DFT results

Q: What does DFT-LDA give for MgBeZnTe3 in P3m1?
A: The conduction-band effective mass is 0.13 mₑ.

Task: estimate the DFT (PBEsol) result for Li8Te3SeO16 in P2.
Answer: conduction-band effective mass 0.74 mₑ